Calculated properties

r²SCAN+rVV10 predicts that AlB3N3Sb in P3m1 (remark: doubtful: it includes the strain energy of another functional's geometry) has a formation energy of -0.58 eV/atom. PBEsol predicts that Cd2SeTe in P-3m1 has a formation energy of -0.35 eV/atom.